With B3LYP-D4/C-PCM with no outer waters, we obtain for [RuF₂(H₂O)₄]+ in water (octahedral, doublet) a Ru-F distance of 1.939 angstrom, a min. Ru–water bond length of 2.080 angstrom and a maximum Ru–O(water) bond length of 2.101 angstrom. With B3LYP-D4/C-PCM with no outer waters, we obtain for aqueous [RuF2(OH)(H2O)3] (octahedral, doublet) a Ru-F distance of 1.993 angstrom, a Ru–O distance to the hydroxido ligand of 1.939 angstrom, a min. Ru–water bond length of 2.111 angstrom and a maximum Ru–O(water) bond length of 2.156 angstrom. With B3LYP-D4/C-PCM with no outer waters, we obtain for [RuF(H₂O)₅]3+ (solvent: water) (octahedral, triplet) a Ru-F distance of 1.833 angstrom, a min. Ru–water bond length of 2.000 angstrom and a maximum Ru–O(water) bond length of 2.027 angstrom.